Computed values

AgS4Sn2Y (space group P2/m, no. 10) by LDA (remark: doubtful: the gap is so narrow that the bands may be inverted) => hole effective mass m_h* harmonically averaged over directions 0.230 mₑ
As2BrCa4I (space group R-3m, no. 166) by PBEsol => hole effective mass m_h* harmonically averaged over directions 0.546 mₑ, modulus of rigidity (Hill average) 21.08 GPa, E_VRH 52.51 GPa, c11 70.50 GPa, c12 21.35 GPa
Be2LiNaP2 (space group P-3m1, no. 164) by PBEsol => hole effective mass m_h* harmonically averaged over directions 0.445 mₑ, modulus of rigidity (Hill average) 42.65 GPa, E_VRH 101.8 GPa, c11 197.0 GPa, c12 45.90 GPa
CdMgS3Zn (space group Cm, no. 8) by PBEsol => hole effective mass m_h* harmonically averaged over directions 0.460 mₑ, modulus of rigidity (Hill average) 21.82 GPa, E_VRH 58.87 GPa, isotropic Poisson ratio (VRH) 0.349, longitudinal wave velocity of the polycrystalline aggregate 5.008 km/s
O2Sc2Se (space group P-3m1, no. 164) by LDA => hole effective mass m_h* harmonically averaged over directions 0.468 mₑ
ZnAlInTiO6 (space group R3) by LDA => hole effective mass m_h* harmonically averaged over directions 1.700 mₑ, mixing energy relative to ZnIn2TiO6 and ZnAl2TiO6 in the R3 structure 27.83 meV atom⁻¹
AgAlCd2S4 (space group I-42m, no. 121) by r2SCAN => hole effective mass m_h* harmonically averaged over directions 1.339 mₑ
F6INa (space group R-3, no. 148) by PBEsol => hole effective mass m_h* harmonically averaged over directions 2.934 mₑ
HgMg4O6Zn (space group C2/m, no. 12) by r²SCAN+D3(BJ)-ATM (remark: doubtful) => hole effective mass m_h* harmonically averaged over directions 3.401 mₑ
La2OSTe (space group Ima2, no. 46) by r2SCAN => hole effective mass m_h* harmonically averaged over directions 0.557 mₑ, highest Γ-point phonon frequency of the simulation cell 438.5 cm^-1, mixing energy relative to La2OS2 and La2OTe2 in the Ibam structure 59.54 meV atom⁻¹
N2SiZn (space group P3m1, no. 156) by mTASK => hole effective mass m_h* harmonically averaged over directions 0.769 mₑ
Li2AgCl3 (space group Immm) by LDA => hole effective mass m_h* harmonically averaged over directions 1.467 mₑ
AlGaSSe (space group P3m1, no. 156) by rev-vdW-DF2 => hole effective mass m_h* harmonically averaged over directions 0.412 mₑ, modulus of rigidity (Hill average) 17.77 GPa, E_VRH 44.74 GPa, c11 99.49 GPa, c12 25.98 GPa
CInOY (space group P6_3mc, no. 186) by MS-B86bl => hole effective mass m_h* harmonically averaged over directions 0.512 mₑ
LiScIrSb (space group F-43m) by r2SCAN => hole effective mass m_h* harmonically averaged over directions 0.299 mₑ
AgS4Sr2Y (space group P2/m, no. 10) by optB88-vdW => hole effective mass m_h* harmonically averaged over directions 0.590 mₑ
AsGeK (space group P3m1, no. 156) by PBEsol+D3 (remark: doubtful: the gap is so narrow that the bands may be inverted) => hole effective mass m_h* harmonically averaged over directions 0.241 mₑ
AgAsCO (space group P2_1/m, no. 11) by r²SCAN+D3(BJ) => hole effective mass m_h* harmonically averaged over directions 0.479 mₑ
KLu2NbO6 (space group R3, no. 146) by r2SCAN (remark: doubtful) => hole effective mass m_h* harmonically averaged over directions 2.571 mₑ
Ga4AlSb4As (space group Imm2) by LDA (remark: doubtful: the gap is so narrow that the bands may be inverted) => hole effective mass m_h* harmonically averaged over directions 0.048 mₑ
BaISbSr (space group R3m, no. 160) by LDA => hole effective mass m_h* harmonically averaged over directions 0.477 mₑ
Cl4I2Rb2Te (space group I4/m, no. 87) by PBEsol => hole effective mass m_h* harmonically averaged over directions 1.380 mₑ, modulus of rigidity (Hill average) 4.23 GPa, E_VRH 10.91 GPa, c11 14.52 GPa, c12 3.63 GPa
AuFSSr (space group P4/nmm, no. 129) by BEEF-vdW => hole effective mass m_h* harmonically averaged over directions 0.809 mₑ
Mg5Se2Te3 (space group R3m, no. 160) by LDA => hole effective mass m_h* harmonically averaged over directions 0.514 mₑ